First-principles data

BaBi2Na2O5 (P1, #1) / r2SCAN+rVV10 / net spin moment: 0.00 μ_B/atom